Simulation summary

RPBE gives Zn impurity diffusion in bulk bcc-Mo (remark: the same calculation in r2SCAN missed its lab check) an energy of the substitutional Zn above the most stable state of Zn there of 0.00 eV and an energy of the pair of substitutional Zn and a vacancy on Mo sites above the most stable state of Zn there of 2.58 eV.